compound & symmetry & case & functional & remark & gallium-69 contact hyperfine constant [MHz] & dipolar hyperfine coupling T(⁶⁹Ga) (A∥ = A_iso + 2T) [MHz] \\
\hline
wurtzite GaN & P63mc & Sn on Ga's site next to a vacancy of N, charge +1, spin 1/2, about C1 symmetry, nucleus: Ga with 4 N at 1.93 to 1.95 Å, 3.13 Å from the atom with the most spin & HSE06 & the isotropic part lacks core polarization & 50.8 & 2.69 \\